Simulation summary

crystal & symmetry & case & theory & remark & formation energy from the elements [eV/atom] & experiment \\
\hline
PtZr3S6Se2 & #166 & - & MACE-MPA-0+D3(BJ) (machine-learned potential) & - & -1.1 & - \\
yttrium oxyorthogermanate & #15 & - & SCAN & doubtful: it includes the strain energy of another functional's geometry & -3.3 & - \\
Co4NiAl3 & #99 & - & PBEsol & - & -0.3 & - \\
CsAgC2 & P42/mmc & - & WC & doubtful: it includes the strain energy of another functional's geometry & 0.4 & - \\
GdAgOSe & P4/nmm & - & SevenNet-l3i5 (machine-learned potential) & - & -1.9 & - \\
VAu3 & #221 & - & RPA@PBEsol & doubtful: it includes the strain energy of another functional's geometry & 0.1 & - \\
W3Sn & #223 & - & OFR2 & - & 0.4 & - \\
SnTe2 & I4/mcm & - & r²SCAN & - & -0.1 & - \\
K3AlF6 & R-3 & - & LDA & - & -3.4 & K3AlF6 (I41/a): formation enthalpy -3358.1 kJ/mol \\
Au2CoSn & #123 & - & PBEsol & - & 0.2 & - \\
PtV2Se6 & C2/m & spins ferromagnetic & r2SCAN+D3(BJ) & - & -0.7 & - \\
MoCo3Si5 & #119 & - & r2SCAN+rVV10 & - & -0.4 & - \\